Computed values

[ωB97M-V//ωB97X-D3(BJ)] the gas-phase protolysis Pt(CH3)(cod)I + HI → Pt(cod)I2 + CH4, cod: 1,5-cyclooctadiene: Eckart tunneling factor at the highest transition state (100 °C) = 2.2, Eckart tunneling factor at the highest transition state (200 °C) = 1.6, Eckart tunneling factor at the highest transition state (300 °C) = 1.4, Eckart tunneling factor at the highest transition state (400 °C) = 1.3
[ωB97M-V//ωB97X-D3(BJ)] the gas-phase oxidative addition Ir(acac) + CH4 → IrH(acac)(CH3), acac: acetylacetonate: Eckart tunneling factor at the highest transition state (100 °C) = 1, Eckart tunneling factor at the highest transition state (200 °C) = 1, Eckart tunneling factor at the highest transition state (300 °C) = 1, Eckart tunneling factor at the highest transition state (400 °C) = 1
[ωB97M-V//ωB97X-D3(BJ)] gas-phase oxidative addition Rh(EtCp)(CO) + CH4 → RhH(EtCp)(CH3)(CO): Eckart tunneling factor at the highest transition state (100 °C) = 1, Eckart tunneling factor at the highest transition state (200 °C) = 1, Eckart tunneling factor at the highest transition state (300 °C) = 1, Eckart tunneling factor at the highest transition state (400 °C) = 1
[ωB97M-V//ωB97X-D3(BJ) (ωB97X-V for some structures)] gas-phase ligand exchange between WHF5 and BH3 to form WH2F4 and BH2F: Eckart tunneling factor at the highest transition state (100 °C) = 1, Eckart tunneling factor at the highest transition state (200 °C) = 1, Eckart tunneling factor at the highest transition state (300 °C) = 1, Eckart tunneling factor at the highest transition state (400 °C) = 1
[ωB97M-V//ωB97X-D3(BJ)] gas-phase ligand exchange Ti(CH3)2Cp2 + SiH3N(CH3)2 → Ti(N(CH3)2)(CH3)Cp2 + SiH3CH3: Eckart tunneling factor at the highest transition state (100 °C) = 1, Eckart tunneling factor at the highest transition state (200 °C) = 1, Eckart tunneling factor at the highest transition state (300 °C) = 1, Eckart tunneling factor at the highest transition state (400 °C) = 1
[ωB97M-V//ωB97X-D3(BJ)] gas-phase silylation MoCp2Cl2 + SiH4 → Mo(SiH3)CpCl2 + CpH: Eckart tunneling factor at the highest transition state (100 °C, triplet path) = 1.5, Eckart tunneling factor at the highest transition state (200 °C, triplet path) = 1.3, Eckart tunneling factor at the highest transition state (300 °C, triplet path) = 1.2, Eckart tunneling factor at the highest transition state (400 °C, triplet path) = 1.1
[ωB97M-V//ωB97X-D3(BJ)] gas-phase oxidative addition NbHCp2 + CH3OH → NbH2(CH3O)Cp2: Eckart tunneling factor at the highest transition state (100 °C, singlet path) = 3.2, Eckart tunneling factor at the highest transition state (200 °C, singlet path) = 2, Eckart tunneling factor at the highest transition state (300 °C, singlet path) = 1.6, Eckart tunneling factor at the highest transition state (400 °C, singlet path) = 1.4
[ωB97M-V//ωB97X-D3(BJ)] gas-phase ligand exchange between SiH2I2 and BCl3 to form SiHClI2 and BHCl2: Eckart tunneling factor at the highest transition state (100 °C) = 1, Eckart tunneling factor at the highest transition state (200 °C) = 1, Eckart tunneling factor at the highest transition state (300 °C) = 1, Eckart tunneling factor at the highest transition state (400 °C) = 1
[ωB97M-V//ωB97X-D3(BJ)] gas-phase formation of SiH3Cl and HCl from SiH2Cl2 and H2 by protonolysis: Eckart tunneling factor at the highest transition state (100 °C) = 1.6, Eckart tunneling factor at the highest transition state (200 °C) = 1.3, Eckart tunneling factor at the highest transition state (300 °C) = 1.2, Eckart tunneling factor at the highest transition state (400 °C) = 1.1
[ωB97M-V//ωB97X-D3(BJ)] oxidative addition Co(CH2CHCH2)(CO)2(g) + CH3CH2I(g) → Co(CH2CHCH2)(C2H5)I(CO)2(g): Eckart tunneling factor at the highest transition state (100 °C) = 1.1, Eckart tunneling factor at the highest transition state (200 °C) = 1.1, Eckart tunneling factor at the highest transition state (300 °C) = 1, Eckart tunneling factor at the highest transition state (400 °C) = 1
[ωB97M-V//ωB97X-D3(BJ)] gas-phase reaction Ru(C2H5)Cp(CO)2 + Si(OH)(NH2)3 → Ru(OSi(NH2)3)Cp(CO)2 + C2H6, second reactant: a molecular model of a silanol on nitride; surface modeled: silicon nitride (remark: another of the model's groups binds in the highest saddle, which may lie too low): Eckart tunneling factor at the highest transition state (100 °C) = 5.5, Eckart tunneling factor at the highest transition state (200 °C) = 2.5, Eckart tunneling factor at the highest transition state (300 °C) = 1.8, Eckart tunneling factor at the highest transition state (400 °C) = 1.5
[ωB97M-V//ωB97X-D3(BJ)] abstraction reaction SiH2Cl2 + Br → SiHCl2 + HBr in the gas phase: Eckart tunneling factor at the highest transition state (100 °C) = 1, Eckart tunneling factor at the highest transition state (200 °C) = 1, Eckart tunneling factor at the highest transition state (300 °C) = 1, Eckart tunneling factor at the highest transition state (400 °C) = 1
[ωB97M-V//ωB97X-D3(BJ)] gas-phase formation of Ta(CH3O)3Cl2 and CH4 from Ta(CH3O)2(CH3)Cl2 and CH3OH by protonolysis: Eckart tunneling factor at the highest transition state (100 °C) = 1.6, Eckart tunneling factor at the highest transition state (200 °C) = 1.3, Eckart tunneling factor at the highest transition state (300 °C) = 1.2, Eckart tunneling factor at the highest transition state (400 °C) = 1.1
[ωB97M-V//ωB97X-D3(BJ)] gas-phase abstraction Si(CH3)3(N(CH3)2) + CF3 → Si(CH2)(CH3)2(N(CH3)2) + CHF3: Eckart tunneling factor at the highest transition state (100 °C) = 7.7, Eckart tunneling factor at the highest transition state (200 °C) = 3.5, Eckart tunneling factor at the highest transition state (300 °C) = 2.4, Eckart tunneling factor at the highest transition state (400 °C) = 1.9